First-principles data

Co3NiSi4 (R3), -3% biaxial strain in the (0001) plane, other dimensions held; PET-OMAD-S (machine-learned potential); energy relative to the unstrained cell: 34.18 meV/atom; mean in-plane stress, positive in tension: -18.45 GPa
cubic Ba2O6SnTi (Fm-3m), -1% [001] uniaxial strain; rigid-ion Morse (force field); energy relative to the unstrained cell: 0.704 meV/atom; uniaxial stress, positive in tension: -1.704 GPa
monoclinic Ge7Sn (Cm), (001) in-plane biaxial strain of -1%; CHGNet 0.3.0 (machine-learned potential); energy relative to the unstrained cell: 0.347 meV/atom; mean in-plane stress, positive in tension: -0.213 GPa
orthorhombic CdHg2Te5Zn2 (Imm2), +2.25% [100] uniaxial strain; PET-OMAD-S+D3(BJ) (machine-learned potential); energy relative to the unstrained cell: 1.979 meV/atom; uniaxial stress, positive in tension: 0.934 GPa
double perovskite Ca2O6SiTi, (001) in-plane biaxial strain of +4.5%; r²SCAN; energy relative to the unstrained cell: 47.43 meV/atom; mean in-plane stress, positive in tension: 15.31 GPa
monoclinic AlGaIn2O6 (Cm), (100) in-plane biaxial strain of -4.5%; RPBE; energy relative to the unstrained cell: 37.05 meV/atom; mean in-plane stress, positive in tension: -10.37 GPa
rhombohedral AlBiO3 (R3m), (0001) in-plane biaxial strain of +1.2%; GGA-PBEsol; energy relative to the unstrained cell: 3.496 meV/atom; mean in-plane stress, positive in tension: 4.355 GPa
tetragonal C2TaW (P4/mmm), (001) in-plane biaxial strain of +1.5%; r²SCAN (remark: doubtful); energy relative to the unstrained cell: 12.97 meV/atom